{"formula": "Wulff shape of brookite (Pbca) TiO2", "case": "long axis a, bare, built from the faces (001), (010), (100), (111), (210)", "xc": "r2SCAN+rVV10", "remark": "not checked against measurements", "area share of the (210) faces [%]": 33, "area share of the (111) faces [%]": 51, "area share of the (001) faces [%]": 5, "area share of the (010) faces [%]": 6, "area share of the (100) faces [%]": 4}